Calculations on wurtzite-type AlN with calcium substituted on 8.33% and zirconium on 8.33% of the cation sites (σ = 0, monodomain, single SQS configuration, Al<sub>40</sub>Ca<sub>4</sub>Zr<sub>4</sub>N<sub>48</sub>) with r2SCAN+rVV10 (remark: not checked against measurements) yield an e33 of 1.73 C/m², an e31 of -0.65 C/m², an e15 of -0.36 C/m² and an e31,f piezoelectric coefficient of a substrate-clamped film of -1.36 C/m².
Calculations on wurtzite Zn0.67Mg0.33O with Al on 8.33% of the cation sites and compensating vacancies on 4.17% of the cation sites (stress-free, one quasi-random Zn26Mg16Al4O48 cell, single domain) with DFT (PBEsol) (remark: not checked against measurements) yield an e33 of 1.66 C/m², an e31 of -0.61 C/m², an e15 of -0.44 C/m² and an e31,f piezoelectric coefficient of a substrate-clamped film of -1.67 C/m².
Calculations on Hf<sub>0.5</sub>Zr<sub>0.5</sub>O<sub>2</sub> (polar orthorhombic Pca2₁) doped with Sr on 6.25% of the cation sublattice and charge-balanced by vacancies on 3.12% of O sites ((111) film, +2% biaxial strain, Hf<sub>15</sub>Zr<sub>15</sub>Sr<sub>2</sub>O<sub>62</sub> SQS cell, single domain, axis 1 = long axis, axis 3 ∥ P (fluorite reference)) with DFT (PBEsol) (remark: not checked against measurements; the polar phase is strongly distorted; the atoms moved further after the cell was relaxed, which leaves some stress) yield an e33 of -1.17 C/m², an e31 of -1.30 C/m², an e32 of -1.85 C/m², an e15 of -0.18 C/m² and an e24 of 0.51 C/m².
Calculations on Zr-substituted wurtzite Al<sub>0.75</sub>Sc<sub>0.25</sub>N (cation-site fraction 6.25%) with compensating cation vacancies (cation-site fraction 2.08%) ((0001) monodomain film, in-plane biaxial strain -1%, a single quasi-random Al<sub>32</sub>Sc<sub>12</sub>Zr<sub>3</sub>N<sub>48</sub> configuration) with DFT (PBEsol) (remark: not checked against measurements) yield an e33 of 2.68 C/m², an e31 of -0.72 C/m², an e15 of -0.29 C/m² and an e31,f piezoelectric coefficient of a substrate-clamped film of -2.36 C/m².
With r2SCAN+rVV10, we obtain for polar orthorhombic Hf<sub>0.5</sub>Zr<sub>0.5</sub>O<sub>2</sub> containing Ge on 3.12% of cation sites and uncompensated V_O on 3.12% of O sites (cell and ions relaxed to zero stress, single Zr<sub>16</sub>Hf<sub>15</sub>GeO<sub>62</sub> SQS cell, single-domain state, 1 along the long axis, 3 along P measured from the fluorite phase) (remark: not checked against measurements) an e33 of -1.54 C/m², an e31 of -1.56 C/m², an e32 of -1.78 C/m², an e15 of -0.23 C/m² and an e24 of 0.67 C/m².
Calculations on cation-codoped polar orthorhombic Hf<sub>0.5</sub>Zr<sub>0.5</sub>O<sub>2</sub> containing La (3.12% of cation sites) and Ta (3.12% of cation sites) (cell and ions relaxed to zero stress, single Hf<sub>15</sub>Zr<sub>15</sub>LaTaO<sub>64</sub> SQS cell, single-domain state, 1 along the long axis, 3 along P measured from the fluorite phase) with DFT (PBEsol) (remark: not checked against measurements) yield an e33 of -1.55 C/m², an e31 of -1.76 C/m², an e32 of -1.59 C/m², an e15 of -0.26 C/m² and an e24 of 0.75 C/m².
With DFT (PBEsol), we obtain for wurtzite-type ZnO with beryllium substituted on 8.33% of the cation sites ((0001) monodomain film, in-plane biaxial strain 0%, a single quasi-random Zn<sub>44</sub>Be<sub>4</sub>O<sub>48</sub> configuration) (remark: not checked against measurements) an e33 of 1.20 C/m², an e31 of -0.63 C/m², an e15 of -0.48 C/m² and an e31,f piezoelectric coefficient of a substrate-clamped film of -1.21 C/m².
Calculations on cation-codoped polar orthorhombic ZrO<sub>2</sub> containing Sc (12.5% of cation sites) and Nb (12.5% of cation sites) (cell and ions relaxed to zero stress, single Zr<sub>24</sub>Sc<sub>4</sub>Nb<sub>4</sub>O<sub>64</sub> SQS cell, single-domain state, 1 along the long axis, 3 along P measured from the fluorite phase) with HSE06 hybrid DFT (remark: not checked against measurements) yield an e33 of -1.64 C/m², an e31 of -2.96 C/m², an e32 of -2.17 C/m², an e15 of -0.52 C/m² and an e24 of 0.65 C/m².
With DFT-LDA, we obtain for In-substituted wurtzite ZnO (cation-site fraction 12.5%) with compensating cation vacancies (cation-site fraction 6.25%) (σ = 0, monodomain, single SQS configuration, Zn<sub>39</sub>In<sub>6</sub>O<sub>48</sub>) (remark: not checked against measurements; the gap is narrow, which makes responses unsure) an e33 of 1.42 C/m², an e31 of -0.47 C/m², an e15 of -0.41 C/m² and an e31,f piezoelectric coefficient of a substrate-clamped film of -1.27 C/m².
Calculations on wurtzite AlN with Zn on 2.08% of the cation sites and O on 2.08% of the anion sites (stress-free, one quasi-random Al47ZnN47O cell, single domain) with DFT (PBEsol) (remark: not checked against measurements) yield an e33 of 1.57 C/m², an e31 of -0.62 C/m², an e15 of -0.34 C/m² and an e31,f piezoelectric coefficient of a substrate-clamped film of -1.10 C/m².
With DFT-LDA, we obtain for Hf<sub>0.5</sub>Zr<sub>0.5</sub>O<sub>2</sub> (polar orthorhombic Pca2₁) doped with Gd on 12.5% of the cation sublattice and charge-balanced by vacancies on 3.12% of O sites ((001) film, -2% biaxial strain, Hf<sub>14</sub>Zr<sub>14</sub>Gd<sub>4</sub>O<sub>62</sub> SQS cell, single domain, axis 1 = long axis, axis 3 ∥ P (fluorite reference)) (remark: not checked against measurements) an e33 of -0.47 C/m², an e31 of 1.07 C/m², an e32 of -1.64 C/m², an e15 of 0.60 C/m² and an e24 of 1.10 C/m².
With r2SCAN+rVV10, we obtain for Hf<sub>0.75</sub>Zr<sub>0.25</sub>O<sub>2</sub> (polar orthorhombic Pca2₁) doped with Sr on 3.12% of the cation sublattice and charge-balanced by vacancies on 1.56% of O sites (cell and ions relaxed to zero stress, single Hf<sub>23</sub>Zr<sub>8</sub>SrO<sub>63</sub> SQS cell, single-domain state, 1 along the long axis, 3 along P measured from the fluorite phase) (remark: not checked against measurements) an e33 of -1.47 C/m², an e31 of -1.45 C/m², an e32 of -1.64 C/m², an e15 of -0.23 C/m² and an e24 of 0.58 C/m².
Calculations on wurtzite-type ZnO with cadmium substituted on 33.3% of the cation sites (σ = 0, monodomain, single SQS configuration, Zn<sub>32</sub>Cd<sub>16</sub>O<sub>48</sub>) with r2SCAN meta-GGA (remark: not checked against measurements) yield an e33 of 1.41 C/m², an e31 of -0.64 C/m², an e15 of -0.52 C/m² and an e31,f piezoelectric coefficient of a substrate-clamped film of -1.50 C/m².
Calculations on Hf<sub>0.5</sub>Zr<sub>0.5</sub>O<sub>2</sub>:Ti (Pca2₁, Ti on 25% of cation sites) (cell and ions relaxed to zero stress, single Hf<sub>12</sub>Zr<sub>12</sub>Ti<sub>8</sub>O<sub>64</sub> SQS cell, single-domain state, 1 along the long axis, 3 along P measured from the fluorite phase) with DFT (PBEsol) (remark: not checked against measurements) yield an e33 of -2.16 C/m², an e31 of -4.10 C/m², an e32 of -2.75 C/m², an e15 of -0.92 C/m² and an e24 of 0.88 C/m².
Calculations on wurtzite GaN with Ca on 8.33% of the cation sites and Hf on 8.33% of the cation sites ((0001) film at +2% biaxial strain, one quasi-random Ga40Ca4Hf4N48 cell, single domain) with r2SCAN meta-GGA (remark: not checked against measurements) yield an e33 of 1.43 C/m², an e31 of -0.26 C/m², an e15 of -0.17 C/m² and an e31,f piezoelectric coefficient of a substrate-clamped film of -0.79 C/m².
Calculations on wurtzite-type GaN with indium substituted on 8.33% of the cation sites ((0001) monodomain film, in-plane biaxial strain -3%, a single quasi-random Ga<sub>44</sub>In<sub>4</sub>N<sub>48</sub> configuration) with DFT (PBEsol) (remark: not checked against measurements) yield an e33 of 0.48 C/m², an e31 of -0.74 C/m², an e15 of -0.47 C/m² and an e31,f piezoelectric coefficient of a substrate-clamped film of -0.86 C/m².
Calculations on wurtzite-type AlN with zinc substituted on 12.5% and silicon on 12.5% of the cation sites (σ = 0, monodomain, single SQS configuration, Al<sub>36</sub>Zn<sub>6</sub>Si<sub>6</sub>N<sub>48</sub>) with DFT (PBEsol) (remark: not checked against measurements) yield an e33 of 1.35 C/m², an e31 of -0.59 C/m², an e15 of -0.35 C/m² and an e31,f piezoelectric coefficient of a substrate-clamped film of -0.99 C/m².
Calculations on wurtzite AlN with Hf on 6.25% of the cation sites and compensating vacancies on 2.08% of the cation sites ((0001) film at +3% biaxial strain, one quasi-random Al44Hf3N48 cell, single domain) with r2SCAN meta-GGA (remark: not checked against measurements) yield an e33 of 2.45 C/m², an e31 of -0.40 C/m², an e15 of -0.11 C/m² and an e31,f piezoelectric coefficient of a substrate-clamped film of -1.49 C/m².
With r2SCAN meta-GGA, we obtain for Pca2₁ Hf<sub>0.5</sub>Zr<sub>0.5</sub>O<sub>2</sub>:N (9.38% anion-site substitution, 4.69% of O sites vacant for charge compensation) (cell and ions relaxed to zero stress, single Hf<sub>16</sub>Zr<sub>16</sub>O<sub>55</sub>N<sub>6</sub> SQS cell, single-domain state, 1 along the long axis, 3 along P measured from the fluorite phase) (remark: not checked against measurements; a more distorted form of the stress-free polar phase is lower) an e33 of -0.71 C/m², an e31 of -0.64 C/m², an e32 of -0.93 C/m², an e15 of -0.03 C/m² and an e24 of 0.57 C/m².
Calculations on wurtzite-type GaN with calcium substituted on 8.33% and hafnium on 8.33% of the cation sites (σ = 0, monodomain, single SQS configuration, Ga<sub>40</sub>Ca<sub>4</sub>Hf<sub>4</sub>N<sub>48</sub>) with DFT-LDA (remark: not checked against measurements) yield an e33 of 1.17 C/m², an e31 of -0.50 C/m², an e15 of -0.34 C/m² and an e31,f piezoelectric coefficient of a substrate-clamped film of -0.94 C/m².
Calculations on wurtzite Ga0.75Sc0.25N with Al on 50% of the cation sites (stress-free, one quasi-random Al24Sc12Ga12N48 cell, single domain) with DFT (PBEsol) (remark: not checked against measurements) yield an e33 of 2.05 C/m², an e31 of -0.66 C/m², an e15 of -0.28 C/m² and an e31,f piezoelectric coefficient of a substrate-clamped film of -1.71 C/m².
Calculations on wurtzite-structure GaN (stress-free, single domain) with r2SCAN+rVV10 (remark: not checked against measurements) yield an e33 of 0.79 C/m², an e31 of -0.44 C/m², an e15 of -0.31 C/m² and an e31,f piezoelectric coefficient of a substrate-clamped film of -0.63 C/m².
With r2SCAN+rVV10, we obtain for O-deficient orthorhombic Pca2_1 Hf<sub>0.5</sub>Zr<sub>0.5</sub>O<sub>2</sub> with uncompensated vacancies on 3.12% of the O sites ((001) film, +2% biaxial strain, Hf<sub>16</sub>Zr<sub>16</sub>O<sub>62</sub> SQS cell, single domain, axis 1 = long axis, axis 3 ∥ P (fluorite reference)) (remark: not checked against measurements) an e33 of -2.45 C/m², an e31 of -2.51 C/m², an e32 of -1.88 C/m², an e15 of -0.48 C/m² and an e24 of 0.51 C/m².
Calculations on wurtzite AlN with B on 16.7% of the cation sites ((0001) film at -3% biaxial strain, one quasi-random Al40B8N48 cell, single domain) with r2SCAN+rVV10 (remark: not checked against measurements; linear only in small strains; functionals disagree widely) yield an e33 of -0.43 C/m².
With DFT (PBEsol), we obtain for wurtzite Al0.83Sc0.17N with In on 12.5% of the cation sites (stress-free, one quasi-random Al34Sc8In6N48 cell, single domain) (remark: not checked against measurements) an e33 of 1.83 C/m², an e31 of -0.67 C/m², an e15 of -0.34 C/m² and an e31,f piezoelectric coefficient of a substrate-clamped film of -1.51 C/m².
With r2SCAN meta-GGA, we obtain for wurtzite-type AlN with zinc substituted on 8.33% and titanium on 8.33% of the cation sites ((0001) monodomain film, in-plane biaxial strain 0%, a single quasi-random Al<sub>40</sub>Zn<sub>4</sub>Ti<sub>4</sub>N<sub>48</sub> configuration) (remark: not checked against measurements) an e33 of 1.67 C/m², an e31 of -0.56 C/m², an e15 of -0.25 C/m² and an e31,f piezoelectric coefficient of a substrate-clamped film of -1.14 C/m².
With r2SCAN+rVV10, we obtain for wurtzite GaN with Sc on 50% of the cation sites ((0001) film at +1% biaxial strain, one quasi-random Ga24Sc24N48 cell, single domain) (remark: not checked against measurements) an e33 of 3.26 C/m², an e31 of -0.63 C/m², an e15 of -0.14 C/m² and an e31,f piezoelectric coefficient of a substrate-clamped film of -3.79 C/m².
Calculations on cation-codoped polar orthorhombic ZrO<sub>2</sub> containing La (6.25% of cation sites) and Ta (6.25% of cation sites) (cell and ions relaxed to zero stress, single Zr<sub>28</sub>La<sub>2</sub>Ta<sub>2</sub>O<sub>64</sub> SQS cell, single-domain state, 1 along the long axis, 3 along P measured from the fluorite phase) with DFT (PBEsol) (remark: not checked against measurements) yield an e33 of -1.76 C/m², an e31 of -1.77 C/m², an e32 of -1.72 C/m², an e15 of -0.26 C/m² and an e24 of 0.82 C/m².
Calculations on wurtzite Al0.67Sc0.33N with O on 12.5% of the anion sites and compensating vacancies on 4.17% of the cation sites (stress-free, one quasi-random Al30Sc16N42O6 cell, single domain) with r2SCAN meta-GGA (remark: not checked against measurements) yield an e33 of 2.37 C/m², an e31 of -0.60 C/m², an e15 of -0.21 C/m² and an e31,f piezoelectric coefficient of a substrate-clamped film of -2.03 C/m².
With r2SCAN+rVV10, we obtain for wurtzite-type Al<sub>0.75</sub>Sc<sub>0.25</sub>N with calcium substituted on 8.33% and zirconium on 8.33% of the cation sites (σ = 0, monodomain, single SQS configuration, Al<sub>28</sub>Sc<sub>12</sub>Zr<sub>4</sub>Ca<sub>4</sub>N<sub>48</sub>) (remark: not checked against measurements) an e33 of 2.63 C/m², an e31 of -0.74 C/m², an e15 of -0.28 C/m² and an e31,f piezoelectric coefficient of a substrate-clamped film of -2.53 C/m².
With DFT-LDA, we obtain for ZrO<sub>2</sub> (polar orthorhombic Pca2₁) doped with Ca on 3.12% of the cation sublattice and charge-balanced by vacancies on 1.56% of O sites ((111) film, -2% biaxial strain, Zr<sub>31</sub>CaO<sub>63</sub> SQS cell, single domain, axis 1 = long axis, axis 3 ∥ P (fluorite reference)) (remark: not checked against measurements) an e33 of -2.41 C/m², an e31 of -0.57 C/m², an e32 of -2.03 C/m², an e15 of -0.03 C/m² and an e24 of 0.77 C/m².
Calculations on polar orthorhombic (Pca21) Hf0.5Zr0.5O2 with Ga on 6.25% of the cation sites and compensating vacancies on 1.56% of the O sites ((001) film at -2% biaxial strain, one quasi-random Hf15Zr15Ga2O63 cell, single domain, axis 1 the long one and 3 along the polarization as counted from fluorite) with r2SCAN meta-GGA (remark: not checked against measurements) yield an e33 of -0.36 C/m², an e31 of -0.71 C/m², an e32 of -1.60 C/m², an e15 of -0.01 C/m² and an e24 of 0.97 C/m².